First-principles data

F/Al(100) at a coverage of 3.1 atoms/nm², recoil ejection of AlF from the surface, kick along the outward normal to the group AlF as a whole with ligands that it shared with its neighbours, which has 7 Al-Al and 1 F-Al bonds to the surface and whose Al lies 3.82 Å below the highest atom, 1.27 nm² cell at 0 K | r2SCAN molecular dynamics (remark: not checked against measurements) | outward translational energy of desorbed Al$_2$F$_4$ (estimated, 5.907 eV recoil) 0.05 eV | outward translational energy of desorbed AlF (estimated, 7.201 eV recoil) 1.71 eV